Simulation summary

| Formula | Case | Functional | dav(Au–N_ring) [Å] | Number of hydrogen bonds accepted from the solute by outer-shell water molecules | Number of HOH···solute hydrogen bonds from the outer waters |
|---|---|---|---|---|---|
| aqueous [Au(C2H2N3)2]⁻ | linear, singlet, ligand bound by 2 ring N; ligand, in any protonation state: 1,2,4-triazole | B3LYP-D4/C-PCM with 12 explicit outer waters | 2.025 | 0.00 | 6 |